At the PBEsol level, PuAl3 [Pm-3m] (+3% biaxial strain in the (001) plane) shows a D(E) averaged from about 0.4 eV below to about 0.4 eV above EF of 1.133 states/eV per atom and a mean in-plane normal stress in the tension-positive convention of 4.652 GPa. According to PBEsol, BaTa3O8 [P21/m] has a D(E) averaged from about 0.4 eV below to about 0.4 eV above EF of 0.251 states/eV per atom. According to r2SCAN, Bi₄GeSe₃ [P2/c, #13] has a D(E) averaged from about 0.4 eV below to about 0.4 eV above EF of 0.472 states/eV per atom. At the vdW-DF2 level, FeCo₄Pt₆Ni [Pmm2, #25] shows a D(E) averaged from about 0.4 eV below to about 0.4 eV above EF of 1.209 states/eV per atom, a spin polarization near the Fermi level of -38.85 % and a largest local magnetic moment (spin contribution) of 2.750 μ_B. According to HSE06, Hf₃ZrPd₄Ge₄ [Cm, #8] ([100] axis strained uniaxially by -0.5%) has a D(E) averaged from about 0.4 eV below to about 0.4 eV above EF of 0.202 states/eV per atom. According to r2SCAN, LaLuP₂ [P4/mmm, #123] (P2/m chemical order, 67% hetero-pairs) has a D(E) averaged from about 0.4 eV below to about 0.4 eV above EF of 0.110 states/eV per atom and a configurational energy (R3̄m ordering taken as zero) of 72.86 meV atom⁻¹. According to HISS, Lu₂Br₅ [P2₁/m, #11] (remark: doubtful: the average over energy may be far from the value at the Fermi level itself, and can even change the other way) has a D(E) averaged from about 0.4 eV below to about 0.4 eV above EF of 0.349 states/eV per atom. According to LDA, CrInAl₂ [I4/mmm, #139] has a D(E) averaged from about 0.4 eV below to about 0.4 eV above EF of 0.404 states/eV per atom and a largest local magnetic moment (spin contribution) of 2.206 μ_B. According to PBEsol, ScZrP2 [P4/mmm] has a D(E) averaged from about 0.4 eV below to about 0.4 eV above EF of 0.341 states/eV per atom and a configurational energy (R3̄m ordering taken as zero) of 0.690 meV atom⁻¹. According to HSE06, BaMnNiAs₂ [I4̄m2, #119] (ferromagnetic alignment) has a D(E) averaged from about 0.4 eV below to about 0.4 eV above EF of 0.301 states/eV per atom, a spin polarization near the Fermi level of 89.00 % and a largest local magnetic moment (spin contribution) of 3.868 μ_B. At the PBEsol level, Nb₃PtO₈ [Cm, #8] shows a D(E) averaged from about 0.4 eV below to about 0.4 eV above EF of 0.214 states/eV per atom. At the rVV10 level, TiW₃S₄Se₄ [P3m1, #156] shows a D(E) averaged from about 0.4 eV below to about 0.4 eV above EF of 0.160 states/eV per atom, a Hill-averaged shear modulus GH of 29.54 GPa, an isotropic Young's modulus in the Voigt–Reuss–Hill (VRH) scheme of 74.53 GPa, a C11 of 177.2 GPa, a C12 of 47.87 GPa and a C13 of 13.02 GPa. According to PBEsol, Mg₂Si [Pnma, #62] ([001] axis strained uniaxially by -0.8%) has a D(E) averaged from about 0.4 eV below to about 0.4 eV above EF of 0.221 states/eV per atom, an E_strained − E_unstrained of 0.358 meV atom⁻¹ and a uniaxial tensile stress (negative in compression) of -0.886 GPa. At the SCAN+rVV10 level, NbWZr2S8 [P3m1] (at 1 GPa) shows a D(E) averaged from about 0.4 eV below to about 0.4 eV above EF of 0.316 states/eV per atom. According to AM05, ZrPtGe [Pnma] has a D(E) averaged from about 0.4 eV below to about 0.4 eV above EF of 0.296 states/eV per atom. At the SOGGA level, CoRuCu₁₆ [C2/m, #12] shows a D(E) averaged from about 0.4 eV below to about 0.4 eV above EF of 0.683 states/eV per atom, a spin polarization near the Fermi level of -29.89 % and a largest local magnetic moment (spin contribution) of 1.366 μ_B. At the TPSS level, MoPd9Au2 [I4/mmm] shows a D(E) averaged from about 0.4 eV below to about 0.4 eV above EF of 1.010 states/eV per atom. According to r2SCAN, NpZn₃ [Pm3̄m, #221] (remark: not the ground state) has a D(E) averaged from about 0.4 eV below to about 0.4 eV above EF of 1.389 states/eV per atom and a largest local magnetic moment (spin contribution) of 3.714 μ_B. According to WC, TlGaAl₃O₈ [Cm, #8] (remark: doubtful: the average over energy may be far from the value at the Fermi level itself, and can even change the other way) has a D(E) averaged from about 0.4 eV below to about 0.4 eV above EF of 0.434 states/eV per atom. According to r2SCAN, 9R-BaRuO₃ [R3̄m, #166] (ε_biax = -1% in the (0001) plane) has a D(E) averaged from about 0.4 eV below to about 0.4 eV above EF of 0.581 states/eV per atom, an E_strained − E_unstrained of 2.352 meV atom⁻¹ and a mean in-plane normal stress in the tension-positive convention of -2.430 GPa. At the BEEF-vdW level, Fe3Si4 [C2/m] (no spin) shows a D(E) averaged from about 0.4 eV below to about 0.4 eV above EF of 0.927 states/eV per atom and a total energy with respect to the ferromagnetically initialised solution of 46.10 meV per Fe atom. According to HSE12s, Sc₆IrCo₅ [Cmmm, #65] ([001] axis strained uniaxially by +4.5%) has a D(E) averaged from about 0.4 eV below to about 0.4 eV above EF of 0.414 states/eV per atom and a spin polarization near the Fermi level of -12.72 %. According to SOGGA11, CaRuNi₃O₈ [R3̄m, #166] has a D(E) averaged from about 0.4 eV below to about 0.4 eV above EF of 0.580 states/eV per atom, a spin polarization near the Fermi level of 23.50 % and a largest local magnetic moment (spin contribution) of 1.310 μ_B. According to optB88-vdW, W3Ti2Si2C7 [R3m] (remark: doubtful: the average over energy may be far from the value at the Fermi level itself, and can even change the other way) has a D(E) averaged from about 0.4 eV below to about 0.4 eV above EF of 0.411 states/eV per atom. According to AM05, LaCu₂AsP [Cmmm, #65] has a D(E) averaged from about 0.4 eV below to about 0.4 eV above EF of 0.362 states/eV per atom. At the r2SCAN level, Mn₂Ni₂PdCu [I4/mmm, #139] (I4/mmm chemical order, 67% hetero-pairs) shows a D(E) averaged from about 0.4 eV below to about 0.4 eV above EF of 0.402 states/eV per atom, a spin polarization near the Fermi level of -24.80 % and a largest local magnetic moment (spin contribution) of 3.876 μ_B. According to rSCAN, SrTa7O9 [P4/mmm] has a D(E) averaged from about 0.4 eV below to about 0.4 eV above EF of 0.194 states/eV per atom. At the GAM level, Zr₂TiCo₃Cu₆ [Fmmm, #69] (ε_biax = +1.6% in the (001) plane) shows a D(E) averaged from about 0.4 eV below to about 0.4 eV above EF of 0.366 states/eV per atom. At the r2SCAN level, CoNiAl12 [P-1] (+2.4% uniaxial strain along [001]) shows a D(E) averaged from about 0.4 eV below to about 0.4 eV above EF of 0.376 states/eV per atom. At the r2SCAN level, Ca₂IrO₄ [P4/mmm, #123] (remark: doubtful: a missing or small moment may come from starting with too little spin, or none) shows a D(E) averaged from about 0.4 eV below to about 0.4 eV above EF of 0.721 states/eV per atom. At the HSE06 level, Lu₅TiZn₆ [Immm, #71] shows a D(E) averaged from about 0.4 eV below to about 0.4 eV above EF of 0.477 states/eV per atom, a spin polarization near the Fermi level of -3.62 % and a largest local magnetic moment (spin contribution) of 1.575 μ_B. According to PBEsol, MgCuZn₄O₆ [P3, #143] has a D(E) averaged from about 0.4 eV below to about 0.4 eV above EF of 0.395 states/eV per atom, a spin polarization near the Fermi level of -66.69 % and a largest local magnetic moment (spin contribution) of 0.576 μ_B.